DFT results

gas-phase DI channel e⁻ + PbH4 → 2e⁻ + PbH3⁺ + H by r2SCAN-D4//ωB97X-D3(BJ) (remark: not checked against measurements) → 0 K thermochemical limit for the reaction 10.30 eV
monoclinic (P21/c) Hf0.5Zr0.5O2 with Ca on 3.12% of the cation sites and compensating vacancies on 1.56% of the O sites, clamped to the polar phase's (001) plane at +2% biaxial strain, in its own lowest orientation, one quasi-random Zr16Hf15CaO63 cell by r²SCAN (remark: not checked against measurements) → mean strain-clamped static permittivity, electronic plus ionic 18.7, ε_r,⊥ (static, clamped), long axis and twofold axis in the film's plane 20.9, mean electronic dielectric constant 4.63, smallest eigenvalue of the static ε_r tensor at zero strain change 15.8, intermediate principal static dielectric constant (strain-clamped) 19.2, ε_max^S (static, largest principal value) 21.0
α-alumina, Al-site vacancy neighboring Si on the Al site, +1 charge state, S = 3/2, symmetry close to C3 by HSE (remark: the ground state is unsure) → spin population summed over all Al atoms -0.04 electrons, spin population summed over all O atoms 3.04 electrons, spin population summed over all Si atoms 0.00 electrons
the gas-phase dissociative electron attachment e⁻ + AsOCl3 → AsOCl2 + Cl⁻ by r2SCAN-D4//ωB97X-D3(BJ) (remark: not checked against measurements) → 0 K thermochemical limit for the reaction -0.83 eV
unsupported 8-cation-layer (110) slab cleaved from ferroelectric o-HfO2 (Pca21), polar axis: c, adsorbed H2O: 4 per face, cell area: 36 Å² by r2SCAN+rVV10 (remark: not checked against measurements) → cation interlayer relaxation Δd_1,2 vs. bulk (counted from the surface inward, top and bottom averaged) 1.4 %, cation interlayer relaxation Δd_2,3 vs. bulk (counted from the surface inward, top and bottom averaged) -1.1 %, cation interlayer relaxation Δd_3,4 vs. bulk (counted from the surface inward, top and bottom averaged) 1.3 %, cation interlayer relaxation Δd_4,5 vs. bulk (counted from the surface inward, top and bottom averaged) -0.7 %
cyclo[CH2CH2CH2CHCH2CH2CHCH]/PtSi(011), Si-terminated (axes b < a < c) by rev-vdW-DF2 → minimum adsorbate–surface C–Pt distance 2.29 angstrom, minimum adsorbate–surface C–Si distance 1.90 angstrom, maximum C–C bond distance in the adsorbate 1.55 angstrom
gaseous Rh(acac)⁻, doublet, anion of: (acetylacetonato)rhodium by B2GP-PLYP-D3(BJ)//ωB97X-D3(BJ) (remark: a ground state's spin is unsure) → electronic energy difference E(quartet) − E(doublet) -0.12 eV
Cl2/SiO2 (single molecule on a pristine free-standing hexagonal bilayer), at the transition state for permeation by r2SCAN+rVV10 → average in-plane displacement of the opening's nearest atoms away from the guest 0.06 angstrom, maximal single-atom displacement in the host sheet 0.14 angstrom, strain energy of the sheet 0.35 eV, net magnetic moment 0.00 μB
Cl on O's site in amorphous In-Ga-Zn oxide (In:Ga:Zn = 2:2:1), at an O site originally bonded to Ga at 1.82 Å, Ga at 1.86 Å, Zn at 1.95 Å, Fermi level at the conduction band minimum, against ½Cl2 and ½O2 by HSE (remark: a learned potential made the glass; not checked against measurements; one site in one model; includes a lasting rearrangement of the glass) → energy required to form the defect in charge state -1 3.10 eV
h-boron nitride [P6_3/mmc], Br on the N site by r2SCAN+rVV10 → shortest Br–B separation, defect charge -2 2.01 angstrom, off-center displacement of Br (charge state -2) 1.85 angstrom
bare (100) facet of CoO, reaction Co* + BCl3(g) → [1 B in Co's place, with 1 Cl adsorbed]* + CoCl2(g) at a top Co atom (originally bonded to 5 O), 1.42 nm² slab cell by r2SCAN+rVV10 (remark: not checked against measurements) → energy of reaction for the conversion -0.67 eV
interstitial O in amorphous In-Ga-Zn oxide (In:Ga:Zn = 1:1:2), at a site where it rests at charge 0 as a peroxide ion, with O bonded to Ga at 1.94 Å, Zn at 1.98 Å, Zn at 2.24 Å, and O bonded to Zn at 2.09 Å, Zn at 2.22 Å by r²SCAN (remark: a learned potential made the glass; not checked against measurements, and a related check on crystals missed; a single hole may be bound too weakly; one site in one model) → effective electron correlation energy (U) 0.03 eV
aqueous-phase oxidation of Ge(SiH3)(OH)2-SiH3 (a model cluster for SiGe) with H2O2 at the Ge-Si bond, 1 further explicit water, etchant at 1 mol/L, multistep oxidation by ωB97M-V/SMD//B3LYP-D4 (remark: this method missed its lab check; the change with temperature is unreliable; ωB97M-V's barriers for Ge and SiGe are far above those from measured etch rates) → overall free-energy barrier ΔG‡ (80 °C, largest climb from the reactants or any earlier minimum) 109.5 kJ/mol, log10 k (Eyring, per bond, k in s⁻¹, 80 °C, 1 M etchant) -3.3
Ti5Si3 [P63/mcm], Ag on Si's site by r²SCAN (remark: not checked against measurements) → solution energy of Ag relative to bulk Ag and bulk Si 3.01 eV
a-InZnO (In:Zn = 5:1), In atom (neighbours O at 2.09, 2.10, 2.20 and 2.25 Å; nearest metal In at 3.17 Å; 2.09 Å from the defect) with the most spin in its sphere at an O vacancy (charge +1; the missing O was bonded to 3 In; nearest metals In at 2.1 Å, In at 2.5 Å, In at 2.6 Å, In at 3.1 Å and In at 3.3 Å) by LAK on r2SCAN geometries (remark: a learned potential made the glass; it may ionize in a larger cell; this form is never the stable one in HSE06) → l = 0 component of the spin population in the atom's PAW augmentation sphere 0.124 electrons, p-orbital spin population in the atom's PAW sphere 0.061 electrons, d-orbital spin population in the atom's PAW sphere -0.002 electrons
Lu4Rh7Ge6 [Im-3m], r2SCAN-relaxed structure by PBEsol + Boltzmann transport with a constant mean free path (remark: not checked against measurements) → orbital contribution to the transverse MR ratio (3-axis avg., B·λ = 100 T·nm) 2.7 %, orbital contribution to the transverse MR ratio (3-axis avg., B·λ = 1000 T·nm) 62 %, three-axis-averaged longitudinal orbital magnetoresistance at Bλ = 100 T·nm 1.4 %, three-axis-averaged longitudinal orbital magnetoresistance at Bλ = 1000 T·nm 19 %
an extra Mg atom in amorphous sp²-bonded BN, charge 0, mean over cells by PBEsol on r2SCAN geometries (remark: not checked against measurements; the glass is a bond-switching model; may be too low, as a lower state was found) → effective migration barrier over 10 Å, measured from the lowest site 2.40 eV
cation-terminated In0.5Ga0.5As(001)/Al2O3 heterostructure, O atom (bonded to 3 Al at 1.78 to 1.91 Å; 2.8 Å from the defect's centre; 4.1 Å into the amorphous Al2O3 from the interface) at an O vacancy (charge +2; 5.8 Å into the amorphous Al2O3 from the interface) in a stack by r2SCAN ΔSCF on HSE06 geometries (remark: atoms' shifts narrowly missed their lab check; one small model of the interface; the alloy is an ordered stand-in; atoms move off their sites) → O 1s core-level shift relative to the same atom in the defect-free structure 0.20 eV
planar-constrained hexagonal h-Al0.67Sc0.33N with 33.3% of the cations replaced by Ga, 0 GPa, Sc16Al16Ga16N48 quasirandom supercell, single configuration by LDA → a lattice parameter 3.417 angstrom, unit-cell edge c 4.353 angstrom
gas-phase reaction Te(iPr)2 + NH3 → Te(iPr)(NH2) + C3H8 by ωB97M-V//PBE0-D3(BJ) (remark: not checked against measurements) → ΔH_298K for the reaction 20.8 kJ/mol, ΔG_rxn at 298 K and 1 bar 13 kJ/mol, ΔG_rxn at 500 K and 1 bar 6 kJ/mol, ΔG_rxn at 700 K and 1 bar 0.0 kJ/mol
cyclo-CCHCHCHCH adsorbed on Mo(321) by RPBE//rev-vdW-DF2 (remark: the same calculation in rev-vdW-DF2 missed its lab check) → formation energy referenced to gas-phase CH4 and H2 5.07 eV
orthorhombic (oIII, Pca2_1) ZrO2 with 3.12% of its oxygen sites left vacant without charge compensation, (111) thin film biaxially strained by -2%, Zr32O62 simulation cell by r²SCAN (remark: not checked against measurements) → calculated bandgap energy (counting any defect levels) 1.64 eV
decomposition of the SiO adsorbate to O and Si adatoms on mixed Al/Ni-terminated NiAl(110) by harmonic transition-state theory on r2SCAN+rVV10//rev-vdW-DF2 (remark: the same calculation in rev-vdW-DF2 missed its lab check on barriers) → log10 of the forward rate coefficient in s⁻¹ at 200 °C 6.5, log10 of the forward rate coefficient in s⁻¹ at 300 °C 7.6, log10 of the forward rate coefficient in s⁻¹ at 400 °C 8.3, 300 °C reverse rate constant per site at unit coverages, log10(k/s⁻¹) 8.9, log10 of the reactive sticking probability at 300 °C 0.0
a-Si3N4 slab terminated by NH2 (4.3 nm⁻²) and NH (4.3 nm⁻²), reaction [C6H4N3]* + HfCl4 → Cl* + [C6H4N3]HfCl3 at a full inhibitor layer of benzotriazole (bound by benzotriazole + NH2* → C6H4N3* + NH3; 3.4 per nm²), less one molecule per cell,, 1.16 nm² slab cell, gas phase at 10 Pa by transition-state theory on optB88-vdW//r2SCAN+rVV10 (remark: not checked against measurements; its edge-sharing tetrahedra may be unusually reactive; one patch of a glass that a learned potential made; the slab has a lower form; with estimated vibrations) → Arrhenius activation energy of the gaseous product's desorption step, 250 °C 1.40 eV, log10 of the rate coefficient for desorption of the gaseous product in s⁻¹ at 250 °C 6.9